DFT-r2SCAN gives the hafnium manganese boride Hf2Mn5B4 in Fmmm a d ln μ/d ln V of the magnetic moment μ of 2.28 and a bulk modulus −V(∂P/∂V) of 175 GPa.

DFT-r2SCAN gives the Cr-Fe-Pd compound CrFePd4 in P4/mmm a net magnetization of 0.0 μB/atom.

r2SCAN shifted to the HSE06 gap gives TlSrIO6 in P312 a long-wavelength index of refraction of 1.87, an ε∞ of 3.51, a n(589 nm) of 1.92, a Δn (long-wavelength limit) of 0.089, an optical birefringence at 589 nm of 0.097 and an Abbe's number of 29.

r2SCAN+rVV10 gives the nickel platinum selenide NiPtSe4 in P2/m a single-crystal elastic constant C11 of 41.5 GPa, a single-crystal elastic constant C12 of 33.8 GPa, a single-crystal elastic constant C13 of 32.5 GPa, a single-crystal elastic constant C22 of 174 GPa, a single-crystal elastic constant C23 of 59.6 GPa and a single-crystal elastic constant C33 of 179 GPa.